Relaxed structures from a DFT study of interstitial O at the C core of the basal 30° Shockley partial in SiC (P63mc)

They can include metastable forms and reference structures, such as a clean host or a free molecule. Learned potentials proposed many of the starting structures, and made any amorphous part.

The defect in the dipole's cell (C448OSi448, charge +2), relaxed in r2SCAN:
897
Lattice="19.1785 -20.1684 -0.681 18.2296 20.1684 0.7312 0 0 12.3107" pbc="T T T"
C 10.031 -0.441 0.046
C 15.372 -0.338 0.031
C 19.057 -2.835 0.148
Si 20.824 -2.2 0.123
C 17.269 -17.957 0.197
Si 20.833 -17.332 0.201
C 20.901 -5.354 0.235
Si 19.114 -4.732 0.221
C 13.731 -2.858 0.243
C 24.434 -2.799 0.177
Si 15.491 -2.227 0.168
Si 26.211 -2.136 0.191
C 15.551 -15.434 0.286
C 20.888 -15.443 0.251
Si 19.111 -14.809 0.26
C 19.142 -12.914 0.29
C 24.499 -12.924 0.314
Si 15.585 -12.289 0.323
Si 20.925 -12.29 0.29
C 15.593 -10.401 0.322
C 20.934 -10.399 0.299
Si 17.371 -9.774 0.298
Si 22.715 -9.762 0.319
C 17.363 -7.879 0.278
C 22.709 -7.861 0.312
Si 15.585 -7.263 0.293
Si 20.923 -7.245 0.278
C 15.562 -5.374 0.261
Si 13.785 -4.756 0.302
Si 24.477 -4.695 0.271
C 13.806 -12.901 0.363
C 10.258 -10.384 0.428
C 26.288 -10.402 0.379
Si 12.038 -9.772 0.374
Si 28.07 -9.765 0.444
C 12.035 -7.883 0.354
Si 10.262 -7.272 0.415
Si 26.287 -7.209 0.386
C 10.261 -5.379 0.42
C 26.283 -5.299 0.353
Si 10.209 -2.329 0.403
C 28.068 -7.855 0.472
Si 8.481 -4.798 0.532
Si 29.897 -4.698 0.541
C 31.674 -5.352 0.595
C 8.477 -2.919 0.609
C 29.941 -2.801 0.602
C 3.226 -2.842 0.687
Si 4.997 -2.217 0.69
Si 31.754 -2.192 0.691
C 5.096 -0.323 0.782
C 31.88 -0.297 0.839
Si 3.328 0.314 0.797
Si 35.419 0.321 0.847
Si 30.142 0.345 0.91
C 3.431 2.202 0.882
Si 8.57 0.294 1.003
C 8.826 2.143 1.038
C 30.202 2.244 1.024
Si 7.029 2.812 0.963
Si 33.737 2.845 0.963
C 7.082 4.695 1
Si 5.294 5.347 0.969
Si 7.108 7.866 1.037
Si 28.48 2.973 1.139
Si 10.692 5.304 1.111
Si 32.016 5.375 1.069
C 10.686 7.212 1.114
C 12.492 4.687 1.218
C 28.49 4.83 1.16
Si 26.71 5.423 1.237
C 26.709 7.302 1.23
Si 12.47 7.854 1.189
Si 28.488 7.907 1.172
C 12.464 9.751 1.205
Si 24.928 10.403 1.23
C 24.934 12.291 1.232
Si 12.473 12.922 1.244
C 24.997 2.254 1.309
Si 12.527 2.803 1.292
C 17.86 4.722 1.34
C 23.181 4.755 1.314
Si 16.075 5.348 1.305
Si 21.404 5.373 1.331
C 16.049 7.241 1.267
C 21.383 7.265 1.302
Si 17.827 7.874 1.292
Si 23.154 7.898 1.28
C 17.818 9.762 1.287
C 23.151 9.78 1.267
Si 14.249 10.388 1.253
Si 19.596 10.398 1.291
C 14.254 12.287 1.279
C 19.605 12.292 1.305
Si 17.827 12.913 1.311
Si 23.159 12.908 1.279
C 17.854 14.803 1.347
C 23.179 14.797 1.318
Si 16.081 15.437 1.343
Si 25.075 0.354 1.43
C 14.335 2.19 1.384
C 19.7 2.214 1.414
Si 17.915 2.835 1.407
Si 23.223 2.866 1.363
Si 21.409 15.431 1.352
C 16.134 17.333 1.407
Si 17.921 17.963 1.43
C 23.342 -0.297 1.516
Si 14.452 0.302 1.539
Si 19.8 0.32 1.518
C 18.003 19.858 1.512
C 12.67 -0.355 1.552
C 18.04 -0.323 1.55
C 19.933 -17.959 1.728
Si 18.165 -17.329 1.743
C 16.385 -2.844 1.713
C 21.733 -2.823 1.684
Si 18.15 -2.212 1.669
Si 23.506 -2.181 1.68
C 18.215 -15.439 1.795
Si 16.445 -14.805 1.824
Si 21.784 -14.809 1.8
C 21.816 -12.913 1.828
Si 18.252 -12.29 1.833
Si 23.601 -12.287 1.849
C 18.261 -10.401 1.836
Si 20.04 -9.768 1.834
C 14.696 -7.878 1.841
C 20.032 -7.872 1.818
Si 18.251 -7.255 1.81
C 18.226 -5.365 1.77
C 23.585 -5.334 1.812
Si 16.444 -4.741 1.782
Si 21.788 -4.718 1.767
C 27.208 -2.72 1.811
Si 12.836 -2.234 1.778
C 16.471 -12.911 1.853
Si 12.924 -12.274 1.912
C 12.928 -10.392 1.904
C 23.61 -10.393 1.865
Si 14.704 -9.772 1.864
Si 25.393 -9.755 1.908
C 25.389 -7.846 1.914
Si 12.919 -7.265 1.88
Si 23.6 -7.229 1.855
C 12.899 -5.372 1.861
Si 27.193 -4.653 1.899
Si 9.368 -9.766 1.975
C 9.37 -7.878 1.964
Si 7.592 -7.273 2.037
Si 28.967 -7.222 2.029
C 28.977 -5.318 2.048
Si 11.125 -4.75 1.955
C 11.079 -2.822 1.969
C 7.603 -5.391 2.076
Si 5.837 -4.751 2.13
Si 29.053 -2.159 2.142
Si 32.582 -4.723 2.16
C 5.87 -2.855 2.205
C 32.633 -2.826 2.229
Si 2.35 -2.208 2.239
Si 7.637 -2.25 2.204
Si 34.431 -2.202 2.272
C 2.433 -0.312 2.319
Si 0.669 0.319 2.331
Si 27.636 0.551 2.344
C 7.719 -0.362 2.442
C 34.52 -0.306 2.373
Si 5.968 0.306 2.362
Si 32.761 0.329 2.405
Si 4.325 2.834 2.444
C 29.274 -0.292 2.454
C 6.103 2.191 2.465
C 32.844 2.22 2.497
C 4.386 4.721 2.492
Si 9.776 2.765 2.631
Si 31.091 2.862 2.565
C 9.785 4.664 2.623
C 31.124 4.752 2.613
Si 7.99 5.326 2.562
C 8.004 7.23 2.582
Si 9.789 7.858 2.644
C 27.619 2.371 2.702
Si 29.37 5.42 2.692
C 13.371 7.229 2.741
C 29.377 7.299 2.702
C 9.787 9.758 2.672
Si 11.57 10.394 2.736
C 11.612 2.161 2.808
Si 25.852 2.92 2.819
C 15.182 4.709 2.843
C 25.827 4.794 2.793
Si 13.39 5.333 2.769
Si 24.055 5.399 2.838
C 18.719 7.253 2.838
C 24.044 7.286 2.816
Si 15.153 7.864 2.795
Si 20.494 7.884 2.838
Si 25.819 7.907 2.775
C 15.144 9.755 2.798
C 20.486 9.771 2.828
C 25.818 9.786 2.76
Si 16.926 10.392 2.824
Si 22.262 10.403 2.811
C 11.571 12.299 2.767
C 16.933 12.289 2.843
C 22.27 12.294 2.82
Si 15.153 12.914 2.829
Si 20.495 12.914 2.846
C 22.354 2.23 2.92
Si 15.23 2.824 2.92
Si 20.577 2.848 2.938
C 20.525 4.735 2.881
Si 18.745 5.36 2.873
C 15.179 14.806 2.864
C 20.52 14.803 2.883
Si 18.749 15.435 2.897
C 26.054 -0.246 2.983
Si 22.446 0.336 3.034
C 17.026 2.203 2.955
C 18.8 17.33 2.959
C 15.37 -0.331 3.104
C 20.695 -0.313 3.074
Si 11.824 0.288 3.092
Si 17.133 0.31 3.065
C 19.052 -2.836 3.22
Si 15.489 -2.221 3.239
Si 20.819 -2.2 3.199
C 17.27 -17.957 3.273
Si 20.827 -17.329 3.281
C 20.884 -15.44 3.33
Si 19.109 -14.808 3.339
C 15.565 -5.376 3.336
C 20.899 -5.354 3.312
Si 19.111 -4.732 3.295
Si 24.483 -4.689 3.348
C 13.737 -2.862 3.318
C 24.45 -2.786 3.253
Si 26.239 -2.116 3.275
C 15.552 -15.433 3.362
C 13.807 -12.902 3.439
C 19.14 -12.913 3.367
C 24.494 -12.916 3.391
Si 15.585 -12.289 3.399
Si 20.923 -12.288 3.368
Si 26.282 -12.296 3.434
C 15.593 -10.401 3.397
C 20.933 -10.397 3.376
Si 17.371 -9.774 3.375
Si 22.714 -9.761 3.397
C 12.037 -7.883 3.432
C 17.364 -7.879 3.354
C 22.708 -7.861 3.39
Si 15.587 -7.264 3.369
Si 20.922 -7.245 3.355
C 26.285 -5.298 3.429
Si 13.79 -4.755 3.375
C 10.258 -10.383 3.504
C 26.287 -10.398 3.457
Si 12.039 -9.772 3.45
Si 28.07 -9.763 3.522
C 28.068 -7.854 3.549
Si 10.26 -7.277 3.492
Si 26.287 -7.209 3.464
C 10.26 -5.392 3.505
Si 8.493 -4.772 3.611
Si 29.895 -4.699 3.623
Si 10.252 -2.23 3.621
C 31.674 -5.352 3.674
C 8.507 -2.885 3.696
C 29.937 -2.803 3.692
C 3.224 -2.842 3.764
Si 4.996 -2.217 3.765
Si 31.749 -2.187 3.776
C 5.072 -0.322 3.868
C 31.861 -0.293 3.935
Si 3.317 0.317 3.877
Si 8.619 0.304 3.946
Si 35.421 0.321 3.922
C 10.309 -0.358 3.96
Si 30.102 0.353 4.005
C 3.421 2.206 3.964
Si 7.013 2.827 4.034
Si 33.738 2.846 4.04
Si 5.287 5.356 4.046
C 8.79 2.179 4.097
C 30.204 2.242 4.108
C 7.069 4.711 4.078
Si 32.018 5.375 4.145
Si 28.474 2.929 4.226
C 28.485 4.806 4.242
Si 10.689 5.317 4.187
C 10.686 7.22 4.192
Si 28.488 7.908 4.248
C 12.489 4.691 4.295
Si 26.712 5.417 4.314
C 16.049 7.238 4.346
C 26.71 7.299 4.307
Si 12.472 7.856 4.268
C 12.465 9.752 4.284
C 23.15 9.779 4.344
Si 14.249 10.389 4.332
Si 24.927 10.401 4.308
C 24.931 12.286 4.309
Si 12.473 12.923 4.322
C 24.997 2.263 4.383
Si 12.507 2.807 4.352
Si 23.224 2.867 4.437
C 17.861 4.721 4.418
C 23.181 4.755 4.391
Si 16.075 5.343 4.383
Si 21.405 5.373 4.408
C 21.383 7.265 4.379
Si 17.827 7.873 4.371
Si 23.154 7.897 4.357
C 17.817 9.762 4.365
Si 19.596 10.397 4.369
C 14.254 12.288 4.357
C 19.604 12.291 4.382
Si 17.827 12.913 4.388
Si 23.159 12.909 4.357
C 17.854 14.803 4.424
C 23.178 14.796 4.395
Si 16.081 15.437 4.42
Si 21.409 15.431 4.429
Si 25.113 0.371 4.49
C 14.329 2.191 4.464
C 19.701 2.213 4.491
Si 17.917 2.834 4.481
C 16.134 17.332 4.483
Si 17.921 17.964 4.506
C 18.04 -0.326 4.625
C 23.361 -0.288 4.575
Si 14.495 0.304 4.642
Si 19.8 0.319 4.594
C 18.004 19.859 4.586
Si 18.155 -2.215 4.743
C 12.798 -0.371 4.683
C 19.929 -17.959 4.807
Si 18.162 -17.328 4.822
C 18.23 -5.367 4.847
Si 21.789 -4.717 4.842
C 16.394 -2.851 4.783
C 21.735 -2.82 4.757
Si 23.509 -2.173 4.752
C 18.214 -15.439 4.873
Si 16.444 -14.806 4.902
Si 21.783 -14.808 4.879
C 16.47 -12.912 4.93
C 21.815 -12.912 4.906
Si 18.251 -12.291 4.91
Si 23.601 -12.287 4.928
C 18.261 -10.402 4.913
C 23.61 -10.393 4.944
Si 14.708 -9.778 4.941
Si 20.04 -9.769 4.912
C 14.705 -7.888 4.919
C 20.033 -7.873 4.896
Si 18.253 -7.257 4.886
Si 23.6 -7.229 4.932
C 12.923 -5.396 4.94
C 23.585 -5.334 4.887
Si 16.451 -4.747 4.854
C 27.199 -2.73 4.892
Si 12.868 -2.244 4.863
Si 12.925 -12.276 4.988
C 12.93 -10.395 4.98
Si 25.393 -9.755 4.987
C 9.367 -7.89 5.038
C 25.39 -7.845 4.993
Si 12.93 -7.281 4.958
Si 11.149 -4.8 5.034
Si 27.191 -4.656 4.977
Si 9.366 -9.773 5.051
Si 7.591 -7.276 5.108
Si 28.966 -7.224 5.107
C 7.601 -5.396 5.143
C 28.975 -5.321 5.127
C 11.143 -2.927 5.069
Si 5.836 -4.752 5.205
Si 32.584 -4.724 5.237
Si 29.024 -2.147 5.221
C 5.867 -2.857 5.28
C 32.639 -2.829 5.305
Si 2.346 -2.207 5.315
Si 7.636 -2.248 5.259
Si 34.434 -2.202 5.348
C 7.702 -0.354 5.408
C 2.424 -0.312 5.398
C 34.529 -0.307 5.447
Si 0.664 0.32 5.41
Si 5.962 0.305 5.426
C 29.162 -0.262 5.515
Si 32.774 0.331 5.474
C 6.101 2.192 5.543
Si 4.324 2.835 5.523
Si 11.298 0.238 5.622
C 32.849 2.221 5.574
Si 31.096 2.864 5.639
C 4.385 4.723 5.571
Si 7.982 5.336 5.636
Si 9.733 2.793 5.671
C 9.771 4.681 5.696
C 31.126 4.753 5.69
C 8.001 7.235 5.66
Si 9.789 7.858 5.723
C 11.524 2.127 5.819
C 27.59 2.374 5.775
Si 13.392 5.321 5.841
Si 29.371 5.422 5.761
C 13.372 7.221 5.82
C 29.377 7.3 5.775
C 9.787 9.758 5.751
C 25.817 9.783 5.837
Si 11.57 10.394 5.815
C 11.571 12.299 5.845
Si 25.837 2.93 5.894
C 15.184 4.696 5.924
C 25.821 4.8 5.872
Si 18.747 5.359 5.95
Si 24.051 5.401 5.915
C 18.72 7.252 5.916
C 24.042 7.286 5.894
Si 15.153 7.862 5.873
Si 20.494 7.883 5.916
Si 25.818 7.905 5.852
C 15.143 9.753 5.876
C 20.486 9.77 5.905
Si 16.925 10.391 5.902
Si 22.262 10.402 5.888
C 16.933 12.288 5.921
C 22.27 12.293 5.896
Si 15.153 12.913 5.907
Si 20.495 12.913 5.923
C 15.181 14.805 5.942
C 25.947 -0.283 6.039
C 17.033 2.198 6.031
C 22.358 2.23 5.997
Si 15.237 2.809 5.987
Si 20.579 2.847 6.015
C 20.527 4.734 5.958
C 20.519 14.802 5.96
Si 18.748 15.435 5.974
C 18.797 17.33 6.036
C 20.705 -0.312 6.149
Si 22.459 0.336 6.102
Si 27.59 0.555 6.137
C 15.412 -0.355 6.192
Si 17.168 0.308 6.153
C 19.056 -2.837 6.297
C 24.433 -2.799 6.332
Si 15.531 -2.241 6.319
Si 20.824 -2.201 6.275
Si 26.211 -2.136 6.346
C 17.269 -17.957 6.352
Si 20.828 -17.329 6.359
C 15.551 -15.434 6.441
C 20.885 -15.441 6.409
Si 19.109 -14.808 6.417
C 19.14 -12.913 6.445
Si 20.924 -12.289 6.446
C 17.369 -7.882 6.433
Si 15.593 -7.272 6.447
Si 20.923 -7.246 6.433
C 15.577 -5.379 6.415
C 20.901 -5.354 6.389
Si 19.114 -4.733 6.373
Si 24.476 -4.695 6.427
C 13.772 -2.853 6.407
C 13.806 -12.902 6.518
C 24.498 -12.922 6.469
Si 15.586 -12.292 6.477
Si 26.285 -12.3 6.513
C 15.596 -10.406 6.474
C 20.933 -10.398 6.455
C 26.287 -10.401 6.537
Si 12.04 -9.781 6.527
Si 17.373 -9.777 6.453
Si 22.715 -9.761 6.476
C 12.039 -7.896 6.508
C 22.709 -7.861 6.468
Si 26.286 -7.209 6.543
C 26.282 -5.299 6.509
Si 13.804 -4.779 6.454
C 10.258 -10.387 6.582
Si 28.07 -9.765 6.601
C 28.068 -7.855 6.628
Si 10.257 -7.301 6.567
C 10.257 -5.429 6.578
Si 10.267 -2.366 6.639
Si 8.484 -4.799 6.679
Si 29.897 -4.698 6.696
C 31.675 -5.352 6.751
C 8.498 -2.921 6.759
C 3.219 -2.844 6.839
C 29.941 -2.801 6.757
Si 4.99 -2.217 6.833
Si 31.754 -2.192 6.846
C 5.068 -0.323 6.94
Si 8.595 0.245 6.922
C 31.881 -0.297 6.995
Si 3.316 0.316 6.951
Si 35.418 0.321 7.002
C 3.421 2.205 7.043
C 10.299 -0.534 7.077
Si 30.143 0.345 7.065
Si 7.026 2.808 7.109
Si 33.737 2.845 7.119
Si 5.293 5.348 7.124
C 8.82 2.131 7.16
C 30.202 2.244 7.179
C 7.081 4.695 7.155
Si 32.016 5.374 7.224
Si 28.48 2.973 7.294
C 28.49 4.83 7.315
Si 10.699 5.305 7.253
C 10.692 7.211 7.269
Si 12.473 7.853 7.343
Si 28.488 7.904 7.326
Si 12.514 2.728 7.384
C 12.49 4.639 7.351
Si 26.71 5.421 7.392
C 16.05 7.236 7.422
C 26.708 7.3 7.385
Si 17.827 7.872 7.448
Si 23.154 7.897 7.436
C 12.465 9.75 7.361
C 17.817 9.761 7.442
C 23.15 9.779 7.422
Si 14.249 10.387 7.409
Si 19.596 10.397 7.446
Si 24.927 10.4 7.385
C 14.254 12.287 7.435
C 24.932 12.287 7.386
Si 12.473 12.923 7.4
Si 23.158 12.907 7.433
C 14.327 2.118 7.527
C 24.997 2.254 7.464
Si 23.224 2.866 7.518
C 17.862 4.72 7.495
C 23.181 4.754 7.469
Si 16.077 5.342 7.457
Si 21.405 5.373 7.487
C 21.383 7.265 7.457
C 19.604 12.291 7.46
Si 17.827 12.912 7.466
C 17.854 14.803 7.502
C 23.177 14.794 7.47
Si 16.081 15.437 7.498
Si 21.408 15.43 7.505
Si 25.075 0.354 7.585
C 19.703 2.213 7.568
Si 17.92 2.835 7.56
C 16.133 17.333 7.562
Si 17.92 17.963 7.585
C 18.059 -0.326 7.71
C 23.342 -0.297 7.671
Si 14.596 0.265 7.707
Si 19.813 0.32 7.674
C 18.002 19.859 7.668
C 21.732 -2.823 7.838
Si 18.167 -2.216 7.826
Si 23.505 -2.181 7.835
C 19.931 -17.96 7.886
Si 18.164 -17.329 7.9
C 18.234 -5.37 7.927
Si 16.458 -4.752 7.939
Si 21.788 -4.719 7.922
C 16.407 -2.855 7.872
C 18.215 -15.44 7.951
Si 16.445 -14.806 7.98
Si 21.786 -14.811 7.957
C 16.471 -12.913 8.009
C 21.818 -12.915 7.984
Si 18.252 -12.292 7.989
Si 23.605 -12.293 8.006
C 18.262 -10.403 7.992
C 23.611 -10.397 8.022
Si 14.712 -9.785 8.019
Si 20.041 -9.77 7.99
C 14.713 -7.898 7.997
C 20.035 -7.874 7.974
Si 12.939 -7.302 8.034
Si 18.256 -7.26 7.966
Si 23.6 -7.229 8.011
C 12.943 -5.426 8.017
C 23.584 -5.334 7.968
C 27.208 -2.72 7.966
Si 12.927 -2.381 7.968
O 13.018 -0.523 7.967
Si 12.924 -12.277 8.068
C 12.931 -10.397 8.06
Si 9.365 -9.775 8.131
Si 25.393 -9.757 8.066
C 9.366 -7.894 8.121
C 25.389 -7.847 8.071
Si 11.169 -4.86 8.093
Si 27.193 -4.653 8.054
C 11.202 -3.011 8.085
Si 7.591 -7.28 8.189
Si 28.967 -7.223 8.185
C 7.598 -5.397 8.223
C 28.977 -5.318 8.203
Si 5.831 -4.756 8.278
Si 32.582 -4.723 8.315
C 5.857 -2.862 8.349
Si 7.617 -2.256 8.309
Si 29.053 -2.159 8.297
C 32.634 -2.826 8.385
Si 2.346 -2.208 8.391
Si 34.431 -2.202 8.428
C 7.675 -0.366 8.434
C 2.429 -0.313 8.477
C 34.521 -0.306 8.529
Si 0.667 0.319 8.488
Si 5.958 0.305 8.495
Si 27.635 0.551 8.499
C 29.274 -0.292 8.609
Si 32.761 0.329 8.561
C 6.11 2.183 8.617
Si 4.33 2.832 8.598
C 4.39 4.717 8.648
C 10.4 -0.515 8.7
C 32.844 2.22 8.653
Si 9.822 2.757 8.726
Si 31.091 2.862 8.721
Si 8.001 5.31 8.711
C 8.009 7.218 8.736
C 9.809 4.651 8.766
C 31.124 4.752 8.769
Si 29.369 5.419 8.847
Si 9.793 7.85 8.801
C 9.788 9.752 8.828
C 11.69 2.104 8.947
C 27.619 2.37 8.857
C 25.827 4.793 8.949
Si 13.386 5.305 8.911
C 13.368 7.21 8.891
C 29.376 7.299 8.857
Si 15.151 7.857 8.948
Si 25.818 7.904 8.93
C 25.816 9.782 8.916
Si 11.57 10.391 8.892
C 11.57 12.297 8.922
Si 25.852 2.919 8.975
C 15.181 4.69 8.989
C 20.525 4.735 9.036
Si 18.746 5.359 9.028
Si 24.054 5.398 8.993
C 18.72 7.251 8.993
C 24.043 7.284 8.972
Si 20.494 7.883 8.994
C 15.142 9.75 8.953
C 20.486 9.77 8.983
Si 16.924 10.39 8.979
Si 22.262 10.401 8.966
C 16.932 12.287 8.999
C 22.269 12.292 8.974
Si 15.153 12.913 8.985
Si 20.494 12.913 9.001
C 15.179 14.805 9.02
C 20.519 14.802 9.038
C 26.053 -0.246 9.139
C 17.031 2.197 9.106
C 22.355 2.23 9.076
Si 15.233 2.807 9.072
Si 20.578 2.848 9.094
Si 18.748 15.434 9.052
C 18.797 17.33 9.114
C 20.701 -0.312 9.234
Si 11.95 0.25 9.175
Si 17.174 0.308 9.235
Si 22.45 0.336 9.191
C 15.419 -0.347 9.274
C 17.269 -17.957 9.429
Si 20.831 -17.332 9.437
C 19.057 -2.837 9.382
C 24.449 -2.787 9.408
Si 15.532 -2.241 9.409
Si 20.824 -2.2 9.357
Si 26.239 -2.116 9.43
C 15.552 -15.434 9.518
C 20.887 -15.443 9.486
Si 19.111 -14.81 9.495
C 19.141 -12.914 9.523
C 24.504 -12.931 9.546
Si 20.925 -12.291 9.524
C 20.934 -10.4 9.533
Si 17.374 -9.778 9.532
C 17.37 -7.884 9.512
C 22.708 -7.863 9.546
Si 15.595 -7.275 9.527
Si 20.923 -7.246 9.512
C 15.581 -5.387 9.496
C 20.901 -5.355 9.469
Si 13.809 -4.794 9.543
Si 19.115 -4.734 9.455
Si 24.483 -4.689 9.504
C 13.783 -2.896 9.499
Si 10.275 -2.309 9.535
C 13.806 -12.902 9.596
Si 15.586 -12.291 9.557
C 15.595 -10.406 9.556
C 26.289 -10.405 9.612
Si 12.039 -9.779 9.607
Si 22.715 -9.763 9.553
C 12.037 -7.892 9.586
Si 10.256 -7.294 9.649
Si 26.287 -7.21 9.619
C 26.285 -5.299 9.585
Si 8.968 0.292 9.579
C 10.257 -10.385 9.662
Si 28.071 -9.767 9.677
C 28.068 -7.856 9.704
C 10.257 -5.414 9.65
Si 8.489 -4.785 9.747
C 31.674 -5.352 9.829
Si 29.895 -4.7 9.779
C 8.501 -2.875 9.813
C 29.937 -2.803 9.847
C 3.22 -2.844 9.917
Si 4.988 -2.22 9.902
Si 31.749 -2.187 9.931
C 5.081 -0.328 10.016
Si 3.32 0.314 10.031
C 31.86 -0.293 10.091
Si 35.421 0.321 10.079
C 3.428 2.201 10.119
Si 30.102 0.353 10.16
C 8.886 2.113 10.198
Si 7.061 2.773 10.169
Si 33.738 2.846 10.196
C 7.099 4.67 10.23
Si 5.305 5.335 10.199
C 30.204 2.242 10.264
Si 10.697 5.296 10.345
Si 32.017 5.374 10.301
C 10.688 7.205 10.349
Si 7.111 7.862 10.27
Si 28.474 2.929 10.381
C 28.485 4.805 10.397
Si 12.471 7.847 10.42
Si 28.487 7.907 10.405
C 12.465 9.746 10.437
C 24.997 2.263 10.539
Si 12.55 2.791 10.522
C 12.494 4.673 10.45
C 23.18 4.755 10.547
Si 16.073 5.34 10.534
Si 26.712 5.416 10.47
C 16.047 7.235 10.497
C 21.383 7.265 10.535
C 26.709 7.298 10.463
Si 17.826 7.872 10.525
Si 23.154 7.897 10.513
C 17.817 9.76 10.52
C 23.15 9.779 10.499
Si 14.248 10.386 10.486
Si 19.596 10.396 10.524
Si 24.927 10.4 10.463
C 14.254 12.286 10.512
C 19.604 12.291 10.538
C 24.931 12.286 10.465
Si 12.473 12.922 10.477
Si 17.827 12.912 10.544
Si 23.157 12.905 10.511
C 23.175 14.793 10.547
Si 25.114 0.371 10.646
C 14.352 2.181 10.62
C 19.7 2.214 10.646
Si 17.916 2.835 10.64
Si 23.224 2.867 10.593
C 17.86 4.72 10.572
Si 21.404 5.373 10.564
C 17.855 14.803 10.58
Si 16.081 15.437 10.575
Si 21.406 15.429 10.583
C 16.135 17.332 10.639
C 23.362 -0.288 10.733
Si 17.921 17.963 10.662
C 18.005 19.858 10.744
C 12.732 -0.367 10.78
C 18.05 -0.325 10.794
Si 14.497 0.297 10.78
Si 19.807 0.32 10.756
C 21.737 -2.82 10.915
Si 18.161 -2.214 10.909
Si 23.51 -2.173 10.909
C 19.932 -17.961 10.962
Si 18.164 -17.33 10.977
C 18.215 -15.44 11.028
Si 21.79 -14.815 11.033
Si 18.254 -7.258 11.044
C 18.231 -5.367 11.006
C 23.586 -5.334 11.042
Si 16.452 -4.748 11.02
Si 21.79 -4.717 10.999
C 16.4 -2.851 10.957
C 27.199 -2.73 11.047
Si 12.857 -2.258 11.006
Si 16.444 -14.806 11.058
C 16.471 -12.913 11.087
C 21.82 -12.918 11.061
Si 12.925 -12.275 11.145
Si 18.252 -12.292 11.067
Si 23.606 -12.293 11.082
C 12.929 -10.394 11.139
C 18.261 -10.403 11.071
C 23.611 -10.397 11.098
Si 14.707 -9.777 11.097
Si 20.041 -9.77 11.068
Si 25.394 -9.758 11.141
C 14.701 -7.885 11.074
C 20.034 -7.873 11.053
C 25.39 -7.847 11.147
Si 12.924 -7.28 11.114
Si 23.601 -7.229 11.087
C 12.91 -5.393 11.094
Si 27.191 -4.657 11.132
C 11.107 -2.869 11.132
Si 9.367 -9.77 11.211
C 9.368 -7.883 11.202
Si 11.139 -4.779 11.159
Si 7.591 -7.276 11.264
Si 28.966 -7.225 11.262
C 7.601 -5.388 11.296
C 28.975 -5.322 11.281
C 9.039 -0.338 11.28
Si 5.828 -4.767 11.356
Si 32.584 -4.724 11.392
C 5.847 -2.863 11.426
Si 7.612 -2.346 11.417
Si 29.024 -2.147 11.376
C 32.639 -2.829 11.46
Si 2.35 -2.208 11.471
Si 34.434 -2.202 11.504
C 2.433 -0.314 11.556
C 34.529 -0.307 11.603
Si 0.668 0.318 11.566
Si 5.971 0.294 11.56
Si 32.773 0.33 11.629
C 29.162 -0.262 11.67
C 6.142 2.171 11.69
C 32.848 2.221 11.73
Si 4.34 2.823 11.672
C 4.398 4.71 11.724
C 7.698 -0.393 11.789
Si 9.795 2.729 11.845
Si 31.095 2.864 11.795
C 31.126 4.753 11.845
Si 7.997 5.311 11.791
C 8.007 7.219 11.815
C 27.59 2.375 11.93
C 9.787 4.638 11.853
Si 29.371 5.422 11.917
C 29.377 7.3 11.932
Si 9.79 7.852 11.878
C 9.787 9.754 11.905
C 11.62 2.147 12.05
Si 25.837 2.93 12.049
C 25.821 4.801 12.028
Si 13.392 5.328 12.002
C 13.371 7.224 11.973
C 24.042 7.287 12.05
Si 15.153 7.862 12.027
Si 25.818 7.906 12.008
C 15.143 9.753 12.03
C 25.817 9.785 11.994
Si 11.57 10.391 11.969
Si 22.262 10.402 12.044
C 11.57 12.297 12
C 15.184 4.707 12.075
C 20.525 4.735 12.114
Si 18.745 5.359 12.106
Si 24.051 5.402 12.071
C 18.719 7.252 12.07
Si 20.493 7.883 12.071
C 20.486 9.77 12.061
Si 16.925 10.391 12.057
C 16.933 12.288 12.076
C 22.27 12.293 12.053
Si 15.153 12.913 12.062
Si 20.495 12.913 12.079
C 15.181 14.804 12.097
C 20.52 14.803 12.117
Si 18.749 15.435 12.13
C 25.948 -0.283 12.195
C 17.03 2.202 12.189
C 22.357 2.231 12.153
Si 15.24 2.824 12.157
Si 20.578 2.847 12.172
C 18.8 17.33 12.192
C 20.706 -0.312 12.309
Si 11.784 0.271 12.265
Si 17.139 0.31 12.308
Si 22.459 0.336 12.26
Si 27.591 0.555 12.293
